DFT results

With r2SCAN+rVV10, we obtain for Ca₂FeCoB₂ (space group P4̄m2, no. 115) a Fe 3d electron count per atom (filled states) of 7.0, an occupied Fe 3d band center relative to the Fermi level of -2.21 eV, a Co 3d electron count per atom (filled states) of 7.9, an occupied Co 3d band center relative to the Fermi level of -2.21 eV, a B 2p electron count per atom (filled states) of 2.8 and an occupied B 2p band center relative to the Fermi level of -3.19 eV.

Calculations on C₁₄H₁₄Cl₂N₄Zn (space group P2₁, no. 4) with r2SCAN+rVV10 yield a H 1s electron count per atom (filled states) of 0.7, an occupied H 1s band centre relative to the VBM of -5.54 eV, a Cl 3p electron count per atom (filled states) of 5.7 and an occupied Cl 3p band centre relative to the VBM of -1.08 eV.

With r²SCAN, we obtain for Ag5Au2Ge (space group Pbam) an Ag 4d electron count per atom (filled states) of 9.9, an occupied Ag 4d band center relative to the Fermi level of -4.79 eV, an Au 5d electron count per atom (filled states) of 9.7, an occupied Au 5d band center relative to the Fermi level of -4.54 eV, a Ge 4s electron count per atom (filled states) of 1.8 and an occupied Ge 4s band center relative to the Fermi level of -8.28 eV.

With r²SCAN, we obtain for Y₆RuPd₅ (space group Cmmm, no. 65) an Y 4d electron count per atom (filled states) of 2.0, an occupied Y 4d band center relative to the Fermi level of -2.41 eV, a Ru 4d electron count per atom (filled states) of 7.5, an occupied Ru 4d band center relative to the Fermi level of -1.75 eV, a Pd 4d electron count per atom (filled states) of 9.3 and an occupied Pd 4d band center relative to the Fermi level of -3.45 eV.

With r²SCAN, we obtain for YAgZn₃ (space group Cmcm, no. 63) an Y 4d electron count per atom (filled states) of 2.5, an occupied Y 4d band center relative to the Fermi level of -1.83 eV, an Ag 4d electron count per atom (filled states) of 9.8, an occupied Ag 4d band center relative to the Fermi level of -5.25 eV, a Zn 3d electron count per atom (filled states) of 10 and an occupied Zn 3d band center relative to the Fermi level of -7.39 eV.

With r²SCAN, we obtain for LaY₂Ag₂Al₇ (space group R3̄m, no. 166) a La 5d electron count per atom (filled states) of 2.3, an occupied La 5d band center relative to the Fermi level of -2.24 eV, a La 4f electron count per atom (filled states) of 0.1, an occupied La 4f band center relative to the Fermi level of -1.89 eV, an Y 4d electron count per atom (filled states) of 2.2 and an occupied Y 4d band center relative to the Fermi level of -1.78 eV.

With r²SCAN, we obtain for Ti3Ni4Ge2Si2 (space group Immm) a Ge 4p electron count per atom (filled states) of 3.2, an occupied Ge 4p band center relative to the Fermi level of -3.80 eV, a Si 3p electron count per atom (filled states) of 3.2 and an occupied Si 3p band center relative to the Fermi level of -4.34 eV.

Calculations on ZnAl₄ (space group R3̄m, no. 166) with r²SCAN yield a Zn 3d electron count per atom (filled states) of 9.9, an occupied Zn 3d band center relative to the Fermi level of -7.93 eV, an Al 3p electron count per atom (filled states) of 2.2 and an occupied Al 3p band center relative to the Fermi level of -4.52 eV.

Calculations on Nb₃PTe₃ (space group P6₃/m, no. 176) with r²SCAN yield a Nb 4d electron count per atom (filled states) of 4.4, an occupied Nb 4d band center relative to the Fermi level of -2.73 eV, a P 3p electron count per atom (filled states) of 3.6, an occupied P 3p band center relative to the Fermi level of -4.15 eV, a Te 5s electron count per atom (filled states) of 1.7 and an occupied Te 5s band center relative to the Fermi level of -11.91 eV.

Calculations on HgInGaSe4 (space group I-4) with r2SCAN+rVV10 yield a Hg 5d electron count per atom (filled states) of 10, an occupied Hg 5d band centre relative to the VBM of -6.35 eV, an In 5s electron count per atom (filled states) of 1.0, an occupied In 5s band centre relative to the VBM of -5.84 eV, an In 5p electron count per atom (filled states) of 1.6 and a Ga 4s electron count per atom (filled states) of 1.0.

With r²SCAN, we obtain for Sc₂Hf₃ZrN₆ (space group C2/m, no. 12) a N 2p electron count per atom (filled states) of 4.2 and an occupied N 2p band center relative to the Fermi level of -5.27 eV.

Calculations on TlTa3O6(SeO3)2 (space group P-3m1) with r²SCAN yield a Tl 6s electron count per atom (filled states) of 2.0, an occupied Tl 6s band centre relative to the VBM of -2.19 eV, a Tl 6p electron count per atom (filled states) of 0.4, an occupied Tl 6p band centre relative to the VBM of -2.00 eV, a Ta 5d electron count per atom (filled states) of 2.3 and an occupied Ta 5d band centre relative to the VBM of -3.77 eV.

With r²SCAN, we obtain for YNiZn₄ (space group P6̄m2, no. 187) an Y 4d electron count per atom (filled states) of 2.7, an occupied Y 4d band center relative to the Fermi level of -2.18 eV, a Ni 3d electron count per atom (filled states) of 9.0, an occupied Ni 3d band center relative to the Fermi level of -1.65 eV, a Zn 3d electron count per atom (filled states) of 10 and an occupied Zn 3d band center relative to the Fermi level of -7.54 eV.

With r²SCAN, we obtain for Y3Zn3Sn2 (space group Cmcm) an Y 4d electron count per atom (filled states) of 2.3, an occupied Y 4d band center relative to the Fermi level of -1.92 eV, a Zn 3d electron count per atom (filled states) of 9.9, an occupied Zn 3d band center relative to the Fermi level of -7.54 eV, a Sn 5s electron count per atom (filled states) of 1.5 and an occupied Sn 5s band center relative to the Fermi level of -7.90 eV.

Calculations on FeSn2F6 (space group P-1) with r2SCAN+U+rVV10 yield a F 2p electron count per atom (filled states) of 5.6 and an occupied F 2p band centre relative to the VBM of -4.70 eV.

Calculations on Mg₂Mn₃AlS₈ (space group C2/m, no. 12) with r²SCAN yield a Mn 3d electron count per atom (filled states) of 5.2, an occupied Mn 3d band center relative to the Fermi level of -3.52 eV, an Al 3p electron count per atom (filled states) of 1.7, a S 3p electron count per atom (filled states) of 5.0 and an occupied S 3p band center relative to the Fermi level of -3.35 eV.

Calculations on C₁₀H₆Cl₄GaNSe₂ (space group P1̄, no. 2) with r2SCAN+rVV10 yield a Ga 4p electron count per atom (filled states) of 0.9, an occupied Ga 4p band centre relative to the VBM of -3.29 eV, a C 2p electron count per atom (filled states) of 2.8, an occupied C 2p band centre relative to the VBM of -4.87 eV, a Se 4p electron count per atom (filled states) of 3.4 and an occupied Se 4p band centre relative to the VBM of -3.55 eV.

Calculations on FeRh₅Ir₂ (space group I4/mmm, no. 139) with r²SCAN yield a Fe 3d electron count per atom (filled states) of 6.4, an occupied Fe 3d band center relative to the Fermi level of -3.63 eV, a Rh 4d electron count per atom (filled states) of 8.2, an occupied Rh 4d band center relative to the Fermi level of -3.07 eV, an Ir 5d electron count per atom (filled states) of 7.8 and an occupied Ir 5d band center relative to the Fermi level of -3.79 eV.

Calculations on Hg₃SnTe₂Cl₆ (space group C2/m, no. 12) with r2SCAN+rVV10 yield a Hg 5d electron count per atom (filled states) of 9.9, an occupied Hg 5d band centre relative to the VBM of -5.57 eV, a Sn 5s electron count per atom (filled states) of 1.1, an occupied Sn 5s band centre relative to the VBM of -8.45 eV, a Sn 5p electron count per atom (filled states) of 1.8 and a Te 5s electron count per atom (filled states) of 1.9.

With r2SCAN+rVV10, we obtain for C₁₃H₁₃FO₄ (space group P2₁, no. 4) a C 2p electron count per atom (filled states) of 2.7, an occupied C 2p band centre relative to the VBM of -4.87 eV, a H 1s electron count per atom (filled states) of 0.7, an occupied H 1s band centre relative to the VBM of -5.32 eV, an O 2p electron count per atom (filled states) of 4.5 and an occupied O 2p band centre relative to the VBM of -3.68 eV.

Calculations on BaInGa (space group P6̄m2, no. 187) with r²SCAN yield a Ba 5p electron count per atom (filled states) of 6.0, an occupied Ba 5p band center relative to the Fermi level of -13.82 eV, an In 5s electron count per atom (filled states) of 1.2, an occupied In 5s band center relative to the Fermi level of -5.60 eV, an In 5p electron count per atom (filled states) of 2.5 and an occupied In 5p band center relative to the Fermi level of -1.97 eV.

With r2SCAN+rVV10, we obtain for C4H2Cl2N4O3 (space group P21/c) a N 2p electron count per atom (filled states) of 3.1, an occupied N 2p band centre relative to the VBM of -3.93 eV, a Cl 3p electron count per atom (filled states) of 5.0 and an occupied Cl 3p band centre relative to the VBM of -2.72 eV.

Calculations on Bi₄Co₆O₁₉ (space group R3, no. 146) with r2SCAN+U yield an O 2p electron count per atom (filled states) of 4.9 and an occupied O 2p band center relative to the Fermi level of -3.12 eV.

With r²SCAN, we obtain for LiPrSn (space group P6₃mc, no. 186) a Pr 5d electron count per atom (filled states) of 2.1, an occupied Pr 5d band center relative to the Fermi level of -1.58 eV, a Sn 5s electron count per atom (filled states) of 1.4, an occupied Sn 5s band center relative to the Fermi level of -6.92 eV, a Sn 5p electron count per atom (filled states) of 3.4 and an occupied Sn 5p band center relative to the Fermi level of -1.48 eV.

With r2SCAN+rVV10, we obtain for Ba4BiSbO (space group I4mm) a Ba 5p electron count per atom (filled states) of 5.9, an occupied Ba 5p band centre relative to the VBM of -13.45 eV, a Bi 6s electron count per atom (filled states) of 1.8, an occupied Bi 6s band centre relative to the VBM of -9.48 eV, a Bi 6p electron count per atom (filled states) of 4.8 and an occupied Bi 6p band centre relative to the VBM of -0.97 eV.

Calculations on Mg3AgSn2 (space group P4/mmm) with r²SCAN yield an Ag 4d electron count per atom (filled states) of 9.9, an occupied Ag 4d band center relative to the Fermi level of -5.46 eV, a Sn 5s electron count per atom (filled states) of 1.8, an occupied Sn 5s band center relative to the Fermi level of -7.20 eV, a Sn 5p electron count per atom (filled states) of 3.3 and an occupied Sn 5p band center relative to the Fermi level of -3.11 eV.

Calculations on Li₈CeSe₆ (space group R3̄, no. 148) with r²SCAN yield a Ce 5d electron count per atom (filled states) of 2.2, a Ce 4f electron count per atom (filled states) of 1.0, an occupied Ce 4f band centre relative to the VBM of -0.55 eV, a Se 4p electron count per atom (filled states) of 5.1 and an occupied Se 4p band centre relative to the VBM of -1.23 eV.

With r²SCAN, we obtain for ThNbN₃ (space group Cmcm, no. 63) a Th 6d electron count per atom (filled states) of 1.5, an occupied Th 6d band centre relative to the VBM of -3.71 eV, a Th 5f electron count per atom (filled states) of 0.6, an occupied Th 5f band centre relative to the VBM of -2.41 eV, a Nb 4d electron count per atom (filled states) of 2.9 and an occupied Nb 4d band centre relative to the VBM of -3.77 eV.

Calculations on Ba₃LaSe₄ (space group Cmmm, no. 65) with r2SCAN+rVV10 yield a Ba 5p electron count per atom (filled states) of 6.0, an occupied Ba 5p band center relative to the Fermi level of -14.35 eV, a La 5d electron count per atom (filled states) of 2.0, a La 4f electron count per atom (filled states) of 0.2, an occupied La 4f band center relative to the Fermi level of -3.08 eV and a Se 4p electron count per atom (filled states) of 5.2.

With r²SCAN, we obtain for SrGa₂Al₃ (space group C2/m, no. 12) a Ga 4s electron count per atom (filled states) of 1.2, an occupied Ga 4s band center relative to the Fermi level of -6.41 eV, a Ga 4p electron count per atom (filled states) of 2.5, an occupied Ga 4p band center relative to the Fermi level of -3.05 eV, an Al 3p electron count per atom (filled states) of 2.1 and an occupied Al 3p band center relative to the Fermi level of -4.22 eV.

With r²SCAN, we obtain for MgMnRu₂ (space group P4/mmm, no. 123) a Mn 3d electron count per atom (filled states) of 5.5, an occupied Mn 3d band center relative to the Fermi level of -2.75 eV, a Ru 4d electron count per atom (filled states) of 7.6 and an occupied Ru 4d band center relative to the Fermi level of -2.26 eV.

Calculations on Ti₃VGa₂C₂ (space group P3m1, no. 156) with r²SCAN yield a Ti 3d electron count per atom (filled states) of 2.8, an occupied Ti 3d band center relative to the Fermi level of -2.39 eV, a V 3d electron count per atom (filled states) of 3.8, an occupied V 3d band center relative to the Fermi level of -2.44 eV, a Ga 4s electron count per atom (filled states) of 1.2 and an occupied Ga 4s band center relative to the Fermi level of -6.03 eV.